Computed values

SiH2Cl + SiH3Cl abstraction channel of the gas-phase SiH2Cl2 + SiH3 reaction by CCSD(T)//ωB97X-D3(BJ) => molar reaction enthalpy ΔrH at T = 298 K 8.8 kJ/mol